| Compound | Space group | Method | Result |
|---|---|---|---|
| Zr35Ti36NiAl36 | R-3m | r2SCAN | computed band gap 0.00 eV |
| KSbO3-type Ir₃Bi₃O₁₁ | - | r2SCAN | D_calc 11.03 g/cm3; E_hull (compound itself excluded from the hull) -9 meV atom⁻¹; cohesive energy 4.60 eV per atom; DOS at EF 0.20 per eV per atom |